Calculations on a (11-20) film of ScAlN2 (about 9 Å thick ({110} on the underlying cubic axes), with Ga for the outermost Al) with DFT (PBE) yield an electron affinity (EA) of 2.89 eV. Calculations on a neutral N vacancy (next to 3 In and 3 Y) in YIn2N3 in P-3m1 (24-atom cell) with DFT (PBE) (remark: doubtful: the moment doesn't fit the electron count, so bands are partly filled on this k-mesh) yield a theoretical width of the largest electronic gap close to E_F of 0.769 eV and a theoretical energy gap between occupied and unoccupied states of 0.000 eV. Calculations on trigonal ZrHfS₃Se in P3m1 with HSE06 hybrid DFT yield a theoretical width of the largest electronic gap close to E_F of 1.105 eV and a theoretical energy gap between occupied and unoccupied states of 1.105 eV. With DFT (PBEsol), we obtain for the monoclinic FeNi (100) surface in C2 (8.1 Å thin film) a nearest-neighbor distance averaged over all atoms of 2.424 Å, a geometric slab thickness excluding atomic radii of 6.176 Å and a smallest interatomic separation of 2.403 Å. Calculations on the orthorhombic Bi₂InTl (100) surface in Pmma (4.8 Å thin film) with revPBE yield a work function Φ of 3.53 eV. With DFT-LDA, we obtain for the tetragonal Zn₂AuMn (110) surface in P4/mmm (5.9 Å thin film) a density of states within about 0.2 eV of the Fermi energy of 0.631 states/eV per atom, a spin polarization near E_F of -23.86 % and a highest spin moment of any atom of 3.479 μB. With PBE+D4, we obtain for the neutral N vacancy (VN) (next to 1 Al) in monoclinic AlGaIn₂N₄ in Pm (32-atom supercell) (remark: doubtful) a total magnetic moment per cell of 0.296 μB and a highest spin moment of any atom of 0.084 μB. With PBE+D3(BJ), we obtain for the neutral Si vacancy (VSi) in monoclinic CSi₂O₆ in C2 (36-atom supercell) a total magnetic moment per cell of 4 μB and a highest spin moment of any atom of 0.850 μB. Calculations on tetragonal MoWCa₂O₈ in I-4 with DFT (PBE) yield a harmonic mean of the directional hole effective masses of 2.260 m_0. Calculations on the neutral In vacancy (VIn) in hexagonal Ga₂InP₃ in P6₃mc (36-atom supercell) with r2SCAN meta-GGA yield a highest spin moment of any atom of 0.380 μB. With DFT-LDA, we obtain for O substituting for N in Ga3NP2 in P3m1 (1 in 4) an energy of substitution of -2.03 eV. With DFT-LDA, we obtain for cubic RbF in Fm-3m a theoretical band-gap energy of 5.66 eV. Experiment gives it a band gap of 10.3 eV (rock salt, mostly low-temperature values).